Simulation summary

ferroelectric LiTaO3 (R3c) (started as Cc) was studied in DFT (PBE), where its energy relative to the C2/c structure equals -44.53 meV/atom.
alpha-quartz SiO2 was studied in WC (remark: doubtful: it includes the strain energy of another functional's geometry), where its energy relative to the C2/c structure equals -0.73 meV/atom.
fluorite-type SnO2 (Fm-3m, No. 225) was studied in rev-vdW-DF2, where its energy relative to the C2/c structure equals -122.8 meV/atom.
SbO2 (Fm-3m) was studied in PBE+D3 (remark: doubtful: it includes the strain energy of another functional's geometry), where its energy relative to the C2/c structure equals 376.7 meV/atom.